| Formula | Symmetry | System | Method | Frequency of the lowest Γ-point optical mode (negative values denote imaginary frequencies) [cm-1] |
|---|---|---|---|---|
| orthorhombic Nb4Ni | Fmmm | P = 8 GPa | PBEsol | 78.97 |